Task: estimate the r²SCAN molecular dynamics result for the recoil ejection of Al from the surface of bare α-Al2O3(0001) (Al knocked outward at 0° to the surface normal, starting 1.01 Å below the highest atom, 6 Al-O bonds to the substrate, 1.37 nm² supercell at 0 K) (remark: not checked against measurements).
Answer: outward kinetic energy left to the Al once it has escaped (estimated after a recoil of 25.2 eV) 1.02 eV and outward kinetic energy left to the Al once it has escaped (estimated after a recoil of 29.86 eV) 8.08 eV

Q: What does PBE0-D3(BJ)//ωB97X-D3(BJ) give for dissociative electron attachment to gas-phase Ni(CO)3(PF3) producing Ni(CO)3⁻ and PF3 (remark: not checked against measurements)?
A: The thermochemical threshold energy at 0 K is -0.06 eV.